First-principles data

formula  symmetry  case  functional  remark  result
Hf₂TiSe₆  C2/m  -  MS-B86bl  doubtful: it includes the strain energy of another functional's geometry  formation enthalpy -1.2 eV per atom
Sc₃GaO  Pm3̄m  neutral oxygen-site vacancy (VO), 40-site supercell  PBEsol  -  electronic density of states near the Fermi level (within about 0.4 eV) 0.678 states/eV per atom
MnPt₂Sn₄  R3̄m  gold substitutional on platinum (AuPt), substituted fraction x = 1/8  vdW-DF-C09  -  electronic density of states near the Fermi level (within about 0.4 eV) 0.438 states/eV per atom; spin polarisation near the Fermi level -15.02 %; net spin magnetisation per cell 14.39 μB; largest local spin magnetic moment μ_spin 3.619 μB
LaGa3Al  I4mm  (100) surface, 4.5 Å film  HSE06  doubtful: it includes the strain energy of another functional's geometry  surface energy γ 0.8 J m⁻²
LaNi2O4  I41/a  -  r²SCAN  -  largest local spin magnetic moment μ_spin 0.490 μB
Mg₂HgZnTe₄  Pm  neutral magnesium-site vacancy (VMg) (site 1 of 2), 32-atom cell, μ_i = μ_i(pure element)  r²SCAN  -  formation energy 4.0 eV
Sc3AuAl2  P4/mmm  -  PET-OMat-S (machine-learned potential)  -  G_H 32.00 GPa; Young's modulus E in the Hill approximation 84.85 GPa; elastic stiffness coefficient c11 97.21 GPa; elastic stiffness coefficient c12 78.33 GPa; elastic stiffness coefficient c13 75.13 GPa; elastic stiffness coefficient c33 84.80 GPa
Ga₄AlP₂Sb₃  Cm  nitrogen substitutional on phosphorus (NP) (next to 1 Al and 3 Ga), substituted fraction x = 1/6  PBE0  doubtful  calculated largest E_g near the Fermi energy 0.554 eV; calculated E_gap (HOMO-LUMO) 0.554 eV